DFT results

| formula | space group | system | method | remark | result |
|---|---|---|---|---|---|
| ordered AlSb₀.₇₅As₀.₂₅ | P4̄3m, cubic | Cd_Al, ordered alloy, at the chemical-potential limit that minimizes the defect formation energy, μ_Cd = 0 eV and μ_Al = -0.32 eV referenced to the elements | r²SCAN+rVV10 with HSE06 band edges | not checked against measurements | defect formation energy of the -1 charge state for E_F at the valence band edge 1.18 eV; formation energy ΔE_f with the Fermi level at the center of the bandgap 0.47 eV |
| ferroelectric LiNbO₃ | - | Ptᵢ, at the chemical-potential limit giving the lowest formation energy, Δμ(Pt) = 0 eV (elemental reference) | r²SCAN with HSE06 band edges | a lower state may be missing; not checked against measurements | defect formation energy of the +3 charge state for E_F at the valence band edge -5.31 eV; defect formation energy of the +1 charge state for E_F at the valence band edge 1.56 eV; defect formation energy of the -2 charge state for E_F at the valence band edge 13.10 eV |
| rhombohedral BaTiO3 | R3m | Ta on Ti's site, in the growth that favours it most, with chemical potentials relative to the elements of 0 eV for Ta and -0.67 eV for Ti | r²SCAN with HSE06 band edges + a polaron self-interaction correction | not checked against measurements | defect formation energy of the 0 charge state for E_F at the valence band edge 0.10 eV |
| zinc-blende AlP | F-43m | Gd on Al's site, in the growth that favours it most, with chemical potentials relative to the elements of -3.63 eV for Gd and -1.43 eV for Al | r²SCAN with HSE06 band edges | the guest's 4f shell is frozen; not checked against measurements | defect formation energy of the 0 charge state for E_F at the valence band edge 2.40 eV; formation energy ΔE_f with the Fermi level at the center of the bandgap 2.40 eV |
| ordered In₀.₂₅Al₀.₇₅P | P4̄3m, cubic | Fe_Al, ordered alloy, at the chemical-potential limit that minimizes the defect formation energy, μ_Fe = -0.14 eV and μ_Al = -0.74 eV referenced to the elements | r²SCAN with HSE06 band edges | the defect may not keep this charge in a larger cell; not checked against measurements | defect formation energy of the +2 charge state for E_F at the valence band edge 1.60 eV |
| cubic ZnS | - | Pb_Zn, at the chemical-potential limit giving the lowest formation energy, Δμ(Pb) = -1.32 eV, Δμ(Zn) = -1.97 eV (elemental references) | r²SCAN with HSE06 band edges | not checked against measurements | defect formation energy of the +2 charge state for E_F at the valence band edge -0.10 eV; defect formation energy of the +1 charge state for E_F at the valence band edge 0.45 eV; defect formation energy of the 0 charge state for E_F at the valence band edge 1.64 eV; formation energy ΔE_f with the Fermi level at the center of the bandgap 1.64 eV |
| orthorhombic Ta₃N₅ | - | Feᵢ, at the chemical-potential limit giving the lowest formation energy, Δμ(Fe) = 0 eV (elemental reference) | r²SCAN with HSE06 band edges | a lower state may be missing; not checked against measurements | defect formation energy of the +4 charge state for E_F at the valence band edge -3.57 eV; defect formation energy of the +3 charge state for E_F at the valence band edge -2.95 eV; defect formation energy of the +2 charge state for E_F at the valence band edge -2.20 eV; defect formation energy of the +1 charge state for E_F at the valence band edge -0.72 eV; defect formation energy of the 0 charge state for E_F at the valence band edge 1.35 eV; defect formation energy of the -2 charge state for E_F at the valence band edge 6.78 eV |
| stibnite Sb₂S₃ | - | Pᵢ, at the chemical-potential limit giving the lowest formation energy, Δμ(P) = 0 eV (elemental reference) | r²SCAN+rVV10 with HSE06 band edges | a lower state may be missing; an unsure finite-size correction; not checked against measurements | defect formation energy of the +5 charge state for E_F at the valence band edge -2.89 eV |
| luzonite Ga₀.₇₅Al₀.₂₅As | - | Sn_Ga, ordered alloy, at the chemical-potential limit that minimizes the defect formation energy, μ_Sn = 0 eV and μ_Ga = -0.75 eV referenced to the elements | r²SCAN with HSE06 band edges | not checked against measurements | defect formation energy of the +1 charge state for E_F at the valence band edge -0.54 eV; defect formation energy of the -1 charge state for E_F at the valence band edge 3.29 eV; formation energy ΔE_f with the Fermi level at the center of the bandgap 0.30 eV |
| rhombohedral Bi2Se3 | R-3m | Sn on Se's site, on the 6c site with 3 Bi neighbours at a mean 2.85 Å, in the growth that favours it most, with chemical potentials relative to the elements of -0.23 eV for Sn and -0.73 eV for Se | r²SCAN+rVV10 with HSE06 band edges | not checked against measurements | defect formation energy of the +4 charge state for E_F at the valence band edge -0.70 eV; defect formation energy of the +3 charge state for E_F at the valence band edge -0.21 eV; defect formation energy of the 0 charge state for E_F at the valence band edge 1.32 eV; defect formation energy of the -1 charge state for E_F at the valence band edge 1.99 eV; defect formation energy of the -2 charge state for E_F at the valence band edge 2.82 eV |
| alpha-As₂Se₃ | - | Rh_As, Wyckoff site 4e with 3 Se neighbors at an average distance of 2.42 Å, under the growth conditions most favorable to the defect, Δμ_Rh = -1.73 eV and Δμ_As = -0.34 eV relative to the elemental phases | r²SCAN+rVV10 with HSE06 band edges | not checked against measurements | defect formation energy of the +2 charge state for E_F at the valence band edge 1.75 eV; defect formation energy of the 0 charge state for E_F at the valence band edge 1.89 eV; defect formation energy of the -1 charge state for E_F at the valence band edge 3.32 eV; defect formation energy of the -2 charge state for E_F at the valence band edge 5.11 eV; defect formation energy of the -3 charge state for E_F at the valence band edge 6.89 eV; formation energy ΔE_f with the Fermi level at the center of the bandgap 1.89 eV |
| Si₂CN₄ | Aea2, orthorhombic | Rh_Si, Δμ_Rh = 0 eV, Δμ_Si = -2.98 eV, relative to the elemental phases | r²SCAN with HSE06 band edges | the host itself is unstable; the chemical potentials are unsure; an unsure finite-size correction; not checked against measurements | defect formation energy of the -3 charge state for E_F at the valence band edge 15.47 eV; defect formation energy of the -4 charge state for E_F at the valence band edge 20.70 eV; defect formation energy of the -5 charge state for E_F at the valence band edge 26.95 eV |
| ordered Mg₀.₁₂₅Zn₀.₈₇₅Se | F4̄3m, cubic | Mn_Mg, ordered alloy, at the chemical-potential limit that minimizes the defect formation energy, μ_Mn = -1.87 eV and μ_Mg = -2.8 eV referenced to the elements | r²SCAN with HSE06 band edges | a lower state may be missing; the defect may not keep this charge in a larger cell; not checked against measurements | defect formation energy of the +3 charge state for E_F at the valence band edge 0.99 eV |
| ordered Ga₀.₂₅Al₀.₇₅P | P4̄3m, cubic | W_Ga, ordered alloy, at the chemical-potential limit that minimizes the defect formation energy, μ_W = 0 eV and μ_Ga = -0.21 eV referenced to the elements | r²SCAN with HSE06 band edges | not checked against measurements | defect formation energy of the +2 charge state for E_F at the valence band edge 1.63 eV; defect formation energy of the +1 charge state for E_F at the valence band edge 1.72 eV; defect formation energy of the 0 charge state for E_F at the valence band edge 3.33 eV; defect formation energy of the -1 charge state for E_F at the valence band edge 5.49 eV; defect formation energy of the -2 charge state for E_F at the valence band edge 8.44 eV; formation energy ΔE_f with the Fermi level at the center of the bandgap 2.87 eV |
| galena (PbS) | Fm-3m | Rh on Pb's site, in the growth that favours it most, with chemical potentials relative to the elements of -0.24 eV for Rh and -0.41 eV for Pb | r²SCAN+rVV10 with HSE06 band edges | not checked against measurements | defect formation energy of the +1 charge state for E_F at the valence band edge 1.40 eV; defect formation energy of the 0 charge state for E_F at the valence band edge 2.01 eV; defect formation energy of the -1 charge state for E_F at the valence band edge 2.86 eV; defect formation energy of the -2 charge state for E_F at the valence band edge 3.44 eV; defect formation energy of the -3 charge state for E_F at the valence band edge 4.21 eV; formation energy ΔE_f with the Fermi level at the center of the bandgap 1.80 eV |
| B-Nb₂O₅ | C2/c, monoclinic | Zr_Nb, at the chemical-potential limit giving the lowest formation energy, Δμ(Zr) = -9.04 eV, Δμ(Nb) = -7.36 eV (elemental references) | r²SCAN with HSE06 band edges | not checked against measurements | defect formation energy of the +1 charge state for E_F at the valence band edge 0.89 eV |